crystal, space group, functional, remark, result
Zn2(O2)F4, Cm, DFT-HSE06, -, max abs(m) in O atomic spheres 0.57 μB
monoclinic Co4Pr2Ba2O11, "P2/m, monoclinic", DFT-HSE06, 4f moments left out, max abs(m) in Co atomic spheres 3.01 μB; max abs(m) in O atomic spheres 0.24 μB
monoclinic NiBiLa2O6, "P21/c, monoclinic", DFT-HSE06, -, max abs(m) in Ni atomic spheres 1.65 μB; max abs(m) in Bi atomic spheres 0.12 μB
trigonal Hg2Rb3F9, "P-3m1, trigonal", DFT-HSE06, -, max abs(m) in Hg atomic spheres 0.28 μB; max abs(m) in F atomic spheres 0.23 μB
monoclinic Mo2TaTe6, "C2/m, monoclinic", DFT-HSE06, -, max abs(m) in Mo atomic spheres 0.53 μB
Mn2PaO6, I4/mmm, DFT-HSE06, -, max abs(m) in Mn atomic spheres 2.96 μB
K2Li3IrO6, C2/m, DFT-HSE06, -, max abs(m) in Ir atomic spheres 0.83 μB; max abs(m) in O atomic spheres 0.19 μB
orthorhombic CoLiNa4F8, "Cmmm, orthorhombic", DFT-HSE06, -, max abs(m) in Co atomic spheres 3.20 μB; max abs(m) in F atomic spheres 0.11 μB